## Ta2O5 (space group Pbam)
BEEF-vdW results
energy per atom referenced to the Cmmm structure: 56.87 meV atom⁻¹